DFT results

At the r2SCAN on HSE06 geometries level, a Co substitutional in Si-I (charge -1, spin 1, about Cs symmetry, nucleus: Si with 4 Si at 2.33 to 2.36 Å, 3.89 Å from the atom with the most spin, mean of 4 alike) (remark: the isotropic part lacks core polarization) shows a ²⁹Si isotropic hyperfine coupling constant of -8.65 MHz and a ²⁹Si anisotropic hyperfine parameter b (with A∥ = a + 2b) of -1.24 MHz.

At the PBEsol on HSE06 geometries level, substitutional O on the C site complexed with an interstitial F atom in 4H-SiC (4H polytype, charge 0, spin 1/2, on the quasi-cubic site of C, about Cs symmetry, nucleus: Si with 4 C at 1.89 to 1.90 Å, 3.3 Å from the atom with the most spin) (remark: the isotropic part lacks core polarization) shows a ²⁹Si isotropic hyperfine coupling constant of -88.1 MHz and a ²⁹Si anisotropic hyperfine parameter b (with A∥ = a + 2b) of -1.62 MHz.

At the r2SCAN on HSE06 geometries level, substitutional As on the Si site complexed with a native O interstitial in α-quartz SiO2 (charge 0, spin 1/2, about C1 symmetry, nucleus: Si with 4 O at 1.61 to 1.62 Å, 3.02 Å from the atom with the most spin) (remark: the isotropic part lacks core polarization) shows a ²⁹Si isotropic hyperfine coupling constant of 0.13 MHz and a ²⁹Si anisotropic hyperfine parameter b (with A∥ = a + 2b) of -0.45 MHz.

According to DD-PBE0 on HSE06 geometries, interstitial Fe in β-Si3N4 (P63/m) (charge +2, spin 2, about Ci symmetry, nucleus: Si with 4 N at 1.72 to 1.78 Å, 3.47 Å from the atom with the most spin, mean of 2 alike, the 2nd highest in isotropic coupling's size of 3 such) (remark: the isotropic part lacks core polarization) has a ²⁹Si isotropic hyperfine coupling constant of -0.35 MHz and a ²⁹Si anisotropic hyperfine parameter b (with A∥ = a + 2b) of -0.36 MHz.